DFT results

r2SCAN predicts that W2RuPt (space group P4/mmm) (on the lattice of W2RuNi) has a Fermi velocity averaged over the Fermi surface of 7.261 10⁵ m/s, a polycrystalline shear modulus in the Voigt-Reuss-Hill approximation of 224.6 GPa, a Young's modulus (Voigt–Reuss–Hill average) of 578.1 GPa, an elastic constant C11 of 618.2 GPa, an elastic constant C12 of 406.0 GPa and an elastic constant C13 of 326.1 GPa.
HSE06 gives AuNiAg2 (space group P4/mmm) (under 1.5 GPa pressure) a Fermi velocity averaged over the Fermi surface of 7.152 10⁵ m/s.